Nb2Pt2Ag5Pd3 (Cm, #8) by rev-vdW-DF2 → electronic density of states near the Fermi level (within about 0.4 eV) 0.614 states/eV per atom
La2AgZn4Ge3 (P-4m2, #115), neutral Zn vacancy (site 3 of 3), supercell size: 30 atoms, reference: pure elements by optB88-vdW (remark: doubtful: it includes the strain energy of another functional's geometry) → energy of formation 0.42 eV